V_O + 2 H near the a-HfO₂/a-InGa₃Zn₂O₈ interface, 0.7 Å into the amorphous InGa3Zn2O8 from interface 1
functional: DFT-HSE06
remark: one site in one model; one charge is only metastable; the glass itself may hold the carrier; the passivant doesn't stay bonded at the defect; this method missed its lab check
transition level above valence band of amorphous InGa3Zn2O8 (+2/0): 3.80 eV

an O vacancy with added S near the interface of amorphous Al2O3 on amorphous InGa3Zn2O8, 0.3 Å into the amorphous InGa3Zn2O8 from interface 1
functional: HISS
remark: one site in one model; a metastable level in HSE06; the passivant doesn't stay bonded at the defect; includes a wider rearrangement of the stack; an unsure charge correction; its depth differs with its charge; the same calculation in HSE06 missed its lab check
transition level above valence band of amorphous InGa3Zn2O8 (+5/+4): 1.74 eV